{"compound": "Sr3SnN", "space_group": "Pm-3m, No. 221", "method": "r2SCAN", "density [g/cm³]": 4.58, "energy above competing phases [meV/atom]": -30, "states at Fermi level [per eV per atom]": 0.77}
{"compound": "GeBrF", "space_group": "Pnma", "method": "rev-vdW-DF2", "density [g/cm³]": 3.84}
{"compound": "ordered Rb0.5K0.5CuH2", "space_group": "Imm2, No. 44", "method": "r2SCAN", "density [g/cm³]": 3.21, "energy above competing phases [meV/atom]": 3, "cohesive energy [eV/atom]": 2.54}
{"compound": "InGeTe", "space_group": "R-3m, No. 166", "method": "r2SCAN+rVV10", "density [g/cm³]": 5.61, "energy above competing phases [meV/atom]": 38, "cohesive energy [eV/atom]": 3.32, "states at Fermi level [per eV per atom]": 0.01}
{"compound": "ScRu3C", "space_group": "Pm-3m", "method": "r2SCAN", "density [g/cm³]": 8.96, "energy above competing phases [meV/atom]": -8, "cohesive energy [eV/atom]": 6.41, "states at Fermi level [per eV per atom]": 0.46}
{"compound": "Gd2UO6", "space_group": "Immm", "method": "r2SCAN", "density [g/cm³]": 9.29, "energy above competing phases [meV/atom]": -59, "cohesive energy [eV/atom]": 7.07}
{"compound": "AgI2", "space_group": "P2_1/c, No. 14", "method": "r2SCAN+rVV10", "density [g/cm³]": 5.36, "cohesive energy [eV/atom]": 2.16}
{"compound": "Zr2B2Se", "space_group": "P6_3/mmc, No. 194", "method": "r2SCAN+rVV10", "density [g/cm³]": 6.81, "energy above competing phases [meV/atom]": 61, "cohesive energy [eV/atom]": 6.68, "states at Fermi level [per eV per atom]": 0.13}
{"compound": "CuRhTe2", "space_group": "P-3m1, No. 164", "method": "r2SCAN+rVV10", "density [g/cm³]": 8.71, "energy above competing phases [meV/atom]": 107, "cohesive energy [eV/atom]": 3.99, "states at Fermi level [per eV per atom]": 0.34}
{"compound": "CsWO3(OH)", "space_group": "P2_1/c, No. 14", "method": "r2SCAN", "density [g/cm³]": 4.88, "energy above competing phases [meV/atom]": 65, "cohesive energy [eV/atom]": 5.23}
{"compound": "Yb4Pd7Ge6", "space_group": "Im-3m, No. 229", "method": "r2SCAN", "density [g/cm³]": 10.15, "energy above competing phases [meV/atom]": 6, "cohesive energy [eV/atom]": 4.34, "states at Fermi level [per eV per atom]": 1.26}
{"compound": "LaRuSi", "space_group": "P4/nmm, No. 129", "method": "r2SCAN", "density [g/cm³]": 6.86, "energy above competing phases [meV/atom]": -37, "states at Fermi level [per eV per atom]": 0.72}
{"compound": "PaPtP", "space_group": "P6_3/mmc, No. 194", "method": "r2SCAN", "density [g/cm³]": 13.24, "energy above competing phases [meV/atom]": 24, "cohesive energy [eV/atom]": 6.35, "states at Fermi level [per eV per atom]": 0.67}
{"compound": "SrPtAs", "space_group": "I4_1md, No. 109", "method": "r2SCAN", "density [g/cm³]": 8.54, "energy above competing phases [meV/atom]": -95, "cohesive energy [eV/atom]": 4.61, "states at Fermi level [per eV per atom]": 0.36}
{"compound": "CaIn7N2", "space_group": "P-3m1, No. 164", "method": "r2SCAN+rVV10", "density [g/cm³]": 6.79, "energy above competing phases [meV/atom]": 45, "cohesive energy [eV/atom]": 3.30, "states at Fermi level [per eV per atom]": 0.22}
{"compound": "CsLiHfSe3", "space_group": "Cmcm, No. 63", "method": "r2SCAN+rVV10", "density [g/cm³]": 5.78, "cohesive energy [eV/atom]": 4.44}
{"compound": "NaHfZrTe3", "space_group": "R3m", "method": "PBEsol", "density [g/cm³]": 7.40, "states at Fermi level [per eV per atom]": 0.49}
{"compound": "SnCl2", "space_group": "P-3m1", "method": "r2SCAN+rVV10", "density [g/cm³]": 3.55, "cohesive energy [eV/atom]": 3.15, "lab value": "SnCl2 (Pnma): cohesive energy 870.6 kJ/mol (standard enthalpy of atomisation at 298 K); SnCl2 (orthorhombic, Pnma): density 3.95 g/cm³ (298 K)"}
{"compound": "Ba2PbHfO6", "space_group": "R-3, No. 148", "method": "r2SCAN", "density [g/cm³]": 8.32, "energy above competing phases [meV/atom]": -1, "cohesive energy [eV/atom]": 5.82}
{"compound": "ordered Hg0.5Cd0.5I2", "space_group": "Pban, No. 50", "method": "vdW-DF-cx", "density [g/cm³]": 5.69, "energy above competing phases [meV/atom]": 15}
{"compound": "Sr2BiTaO6", "space_group": "P2_1/c, No. 14", "method": "r2SCAN", "density [g/cm³]": 7.47, "energy above competing phases [meV/atom]": 31, "cohesive energy [eV/atom]": 5.86}
{"compound": "La2Au", "space_group": "Cmcm", "method": "r2SCAN", "density [g/cm³]": 8.17, "energy above competing phases [meV/atom]": 45, "cohesive energy [eV/atom]": 4.35, "states at Fermi level [per eV per atom]": 1.07}
{"compound": "Nb2AlB2", "space_group": "Cmmm, No. 65", "method": "r2SCAN", "density [g/cm³]": 6.44, "cohesive energy [eV/atom]": 6.34, "states at Fermi level [per eV per atom]": 0.678}
{"compound": "NaAs3Te2", "space_group": "P-3m1, No. 164", "method": "r2SCAN", "density [g/cm³]": 5.47, "energy above competing phases [meV/atom]": 164, "cohesive energy [eV/atom]": 2.51}
{"compound": "ScWTcOs", "space_group": "F-43m", "method": "r2SCAN", "density [g/cm³]": 13.80, "cohesive energy [eV/atom]": 6.93, "states at Fermi level [per eV per atom]": 0.181}
{"compound": "YbZrO3", "space_group": "R3c, No. 161", "method": "r2SCAN", "density [g/cm³]": 7.79, "energy above competing phases [meV/atom]": 18, "cohesive energy [eV/atom]": 6.80}
{"compound": "KNaCu2F6", "space_group": "P2/m", "method": "r2SCAN", "density [g/cm³]": 3.94, "energy above competing phases [meV/atom]": 30, "cohesive energy [eV/atom]": 3.82}
{"compound": "magnesium azide", "space_group": "P6_3/m, No. 176", "method": "PBEsol", "density [g/cm³]": 1.86, "states at Fermi level [per eV per atom]": 0.84}
{"compound": "RbK2(SeO3)F", "space_group": "Cm, No. 8", "method": "r2SCAN", "density [g/cm³]": 3.28, "energy above competing phases [meV/atom]": 20, "cohesive energy [eV/atom]": 3.72}
{"compound": "Tl2HgBr4", "space_group": "Pbam", "method": "r2SCAN+rVV10", "density [g/cm³]": 6.70, "energy above competing phases [meV/atom]": 32, "cohesive energy [eV/atom]": 2.39}
{"compound": "Ca7F12", "space_group": "P-1", "method": "r2SCAN+rVV10", "density [g/cm³]": 3.00, "energy above competing phases [meV/atom]": 49, "cohesive energy [eV/atom]": 5.39}
{"compound": "cesium tetrabromozincate", "space_group": "Pnma, No. 62", "method": "r2SCAN+rVV10", "density [g/cm³]": 4.20, "energy above competing phases [meV/atom]": -18, "cohesive energy [eV/atom]": 2.99}